Calculated properties

MoNbCSn (P-3m1, trigonal) by PBEsol => near-Fermi-level density of states (DOS, window half-width ≈ 0.2 eV) 0.555 states/eV per atom, shear modulus (VRH average) 79.12 GPa, VRH-averaged elastic modulus E 208.2 GPa, elastic stiffness constant C11 282.1 GPa, elastic stiffness constant C12 133.1 GPa, elastic stiffness constant C13 141.5 GPa
CuCa2O3 (Immm, orthorhombic), -3% uniaxial strain along [100], other dimensions held by PBEsol => minimum optical phonon frequency ω_min at the Γ point (imaginary modes negative) 161.8 1/cm
VTa5 (P4/mmm, tetragonal), +1.5% uniaxial strain along [110] by PET-OMat-S (machine-learned potential) => volume 17.6 Å^3/atom
PtRu (P4/nmm, tetragonal) by PET-OMAD-S (machine-learned potential) => bulk elastic modulus 287 GPa
LaHBr2 (P6_3/mmc, hexagonal) by evGW0@PBEsol => calculated bandgap 6.81 eV
AlInO3 (Cmc2_1, orthorhombic) by SevenNet-0+D3(BJ) (machine-learned potential) => heat of formation -2.29 eV/atom
Rh2HfLa (P4/mmm, tetragonal) by PBEsol => room-temperature resistivity 57.3 μΩ·cm
SnO (Pmn2_1, orthorhombic), +2.25% shear strain between [100] and [010] by LDA => minimum optical phonon frequency ω_min at the Γ point (imaginary modes negative) 100.0 1/cm
AlGaZr6 (P-6m2, hexagonal) by vdW-DF-cx => near-Fermi-level density of states (DOS, window half-width ≈ 0.2 eV) 0.847 states/eV per atom
In2GeS (I-42d, tetragonal) by r2SCAN => minimum optical phonon frequency ω_min at the Γ point (imaginary modes negative) 52.26 1/cm
YLu2TaO7 (Cmcm) by GAM => volume 13.3 Å^3/atom
Ga2AlAsBi2 (P3m1, trigonal) by PET-MAD-S 1.6 (machine-learned potential) => heat of formation -0.11 eV/atom
WSi2C3 (P3m1, trigonal) by r2SCAN => near-Fermi-level density of states (DOS, window half-width ≈ 0.2 eV) 0.250 states/eV per atom
RbHgInF6 (P312) by SevenNet-0 (machine-learned potential) => volume 20.7 Å^3/atom
Ga2In3P4As (Imm2, orthorhombic), -1% biaxial strain in the (001) plane by PBEsol => volume 23.5 Å^3/atom
MnAgO2 (C2/m, monoclinic), +2% biaxial strain in the (100) plane by HSE06 (remark: not the ground state) => maximum site-projected spin moment 3.549 μB, strain-induced change in total energy 7.244 meV atom⁻¹, mean in-plane normal stress in the tension-positive convention 4.642 GPa
IrTaSi (F-43m, cubic) by PET-OMAD-S (machine-learned potential) => heat of formation -0.68 eV/atom
KHIBr (P6_3mc, hexagonal) by r²SCAN+D3(BJ) => ε_s 7.3
La2Ag3AuSi4 (C222) by PBEsol (remark: without LO-TO splitting) => top zone-centre optical mode 428 1/cm
Sn4Se2STe (Cmmm) by rSCAN => calculated bandgap 0.00 eV
Cu2ZnI4 (I-42m) by GFN1-xTB (tight binding) (remark: without LO-TO splitting) => top zone-centre optical mode 188 1/cm
GeSiC2 (R3m, rhombohedral) by r2SCAN => unit-cell edge length a 3.153 Å, cell length c 16.17 Å, ρ_calc 4.462 g/cm3, average nearest-neighbor distance ⟨d_NN⟩ 1.774 Å, shortest center-to-vertex distance in the Ge coordination polyhedron 1.968 Å, largest Ge–ligand distance in the first coordination shell 1.968 Å
Ga2In3P4Sb (R3m, rhombohedral), +0.8% biaxial strain in the (0001) plane by PBEsol => strain-induced change in total energy 1.283 meV atom⁻¹, mean in-plane normal stress in the tension-positive convention 1.018 GPa
CuCsFr3Br3 (Amm2, orthorhombic) by vdW-DF2 (remark: doubtful) => directionally averaged hole effective mass (harmonic mean) 2.188 mₑ
Pt8Sc (I4/mmm, tetragonal) by r2SCAN => volume 15.5 Å^3/atom
InPd3 (Pm-3m, cubic), -1.5% biaxial strain in the (111) plane by PBEsol => minimum optical phonon frequency ω_min at the Γ point (imaginary modes negative) 126.7 1/cm
SnHgCu2S4 (I-42m, tetragonal) by HSE06 => volume 21.6 Å^3/atom
AgAl2S3I (Cm) by WC (remark: doubtful: it includes the strain energy of another functional's geometry) => heat of formation -0.83 eV/atom
AlTl2AgF6 (Fm-3m, cubic) by PBEsol (remark: without LO-TO splitting) => top zone-centre optical mode 555 1/cm
Hg4CdMg2Se7 (R3m, rhombohedral) by HSE06 => calculated bandgap 0.58 eV
Cd3MgS4 (P3m1, trigonal), +3% uniaxial strain along [0001] by r2SCAN (remark: without LO-TO splitting) => top zone-centre optical mode 356 1/cm
ZnCd5Te6 (R3) by HSE06 => calculated bandgap 1.62 eV